Within RPBE//rev-vdW-DF2, the reaction SiF2I2* → SiF2I* + I* on Si-terminated tetragonal WSi2(112) (remark: not checked against measurements) is found to have a ΔE_rxn (species adsorbed separately) of -1.56 eV.
Within rev-vdW-DF2//r2SCAN+rVV10, the reaction [C4H12NSi]* + Ru(cymene)(chd) → [C4H12NSi]Ru(cymene)* + chd (Ru(cymene)(chd) = (1,3-cyclohexadiene)(p-cymene)ruthenium) at a full inhibitor layer of bis(dimethylamino)dimethylsilane (bound by SiMe2(NMe2)2 + H* → SiC4H12N* + C2H7N; 2.1 per nm²) on amorphous SiO2 with 4.1 OH per 100 Å² of surface (1.45 nm² supercell) (remark: not checked against measurements; a spectator ligand has slipped on or left its metal; one patch of a glass that a learned potential made; the slab has a lower form) is found to have a reaction energy from the separated reactants to the separated products of 2.54 eV.
the reaction Rh(acac)3* → Rh(CH3C(O)CC(CH3)O)(acac)2* + H* on Al/Rh-terminated RhAl(110) (acac: acetylacetonate) was studied in RPBE//rev-vdW-DF2 (remark: this method puts whole depositions too far uphill; the surface itself rearranges; close to its periodic image, so may depend on the cell's size), where its ΔE_rxn (species adsorbed separately) equals -0.88 eV.
SiH3CH2CHCH2* → SiH2CH2CHCH2* + H* on Co/Si-terminated CoSi(100) was studied in optB88-vdW//rev-vdW-DF2 (remark: not checked against measurements), where its ΔE_rxn (species adsorbed separately) equals -0.35 eV.
Within RPBE//rev-vdW-DF2, the elementary step CHCHC(CC)CHCHCC* + * → CCHC(CC)CHCHCC* + H* on Ru(0001) (remark: not checked against measurements) is found to have a ΔE_rxn (species adsorbed separately) of -0.28 eV.
Within RPBE//rev-vdW-DF2, the reaction NiH(tmeda)Cl* → Ni(tmeda)Cl* + H* on Al/Ni-terminated NiAl(110) (tmeda: tetramethylethylenediamine) (remark: this method puts whole depositions too far uphill) is found to have a ΔE_rxn (species adsorbed separately) of 0.24 eV.
Within ωB97M-V//r2SCAN+rVV10, the reaction Zr(NMe2)4 → Zr(NMe2)3* + NMe2* (Zr(NMe2)4 = tetrakis(dimethylamido)zirconium) on amorphous Al2O3 with 7.2 OH per nm² (1.11 nm² cell) (remark: not checked against measurements; one patch of a glass that a learned potential made; other bonds change too; the slab has a lower form) is found to have a ΔE_rxn (separated reactants → adsorbed products, surface annealed) of -1.54 eV.
Within optB88-vdW//rev-vdW-DF2, SiCl2I2* dissociation into SiCl2I* and I* on the Si-terminated C49-TiSi2(021) surface (a < c < b) (remark: not checked against measurements; the surface itself rearranges; a bond is so stretched that an adsorbate may be little more than its pieces) is found to have a ΔE_rxn (species adsorbed separately) of -1.39 eV.